Calculated properties

Crystal  Space group  Case  Method  Remark  Result
molybdenum (Mo)  Im3̄m, no. 229  cleavage fracture on a (100) plane decorated with As_Mo substitutional defects, As areal density 2.52 nm⁻², i.e. 1 per 4 in-plane primitive cells, uncharged cell, interlayer spacing 1.58 Å at the cut  RPBE on rescaled r2SCAN geometries  not checked against measurements; may be of another magnetic state  relaxed cleavage energy (sum over both faces) 5.01 J m⁻²
silicon carbide (SiC)  P6₃mc, no. 186  decohesion between adjacent (101̄0) planes, hexagonal wurtzite, split between atomic layers originally 1.77 Å apart, Si and C in both surface layers  r²SCAN  not checked against measurements  work of cleavage into two relaxed (1×1) surfaces 5.23 J m⁻²; sum of the unrelaxed surface energies of the two cleavage faces (γ_1 + γ_2) 6.73 J m⁻²; peak tensile stress in unrelaxed cleavage 54.7 GPa; opening displacement at peak traction 0.52 angstrom; rigid separation energy per cut bond 3.26 eV
copper (Cu)  Fm3̄m, no. 225  cleavage fracture on a (111) plane decorated with Al_Cu substitutional defects, aluminum sheet concentration 18.09/nm², equivalent to 1 in each primitive planar cell, neutral supercell, split at an interlayer distance of 2.06 Å  r²SCAN  not checked against measurements  relaxed cleavage energy (sum over both faces) 2.51 J m⁻²
C  P63/mmc  cleavage on the (11-20) plane, graphitic structure, cut between atomic planes 1.23 Å apart  r2SCAN+rVV10  not checked against measurements; may depend on the slab's thickness; the clean faces are a reconstruction, which may need heat to form  work of cleavage into two relaxed (1×1) surfaces 7.07 J m⁻²